formula  case  theory  remark  initial-state In 1s core-level shift (CLS) from the mean In binding energy in the defect-free film [eV]  In 1s binding energy shift in the initial-state approximation, relative to the same atom without the defect [eV]
amorphous In-Ga-Zn oxide (In:Ga:Zn = 3:1:2)  In atom (bonded to 6 O; 2.81 Å from the defect) at interstitial H (charge -1; as H on metal; nearest metals Zn at 1.7 Å, In at 1.9 Å, In at 2.2 Å, In at 2.8 Å and In at 3.2 Å)  DFT (r2SCAN)  not checked against measurements; a learned potential made the glass; usually not the lowest form at this charge; without the cell's charged background, about 0.2 eV higher per unit of positive charge; with the core hole its sign may differ  -0.14  0.00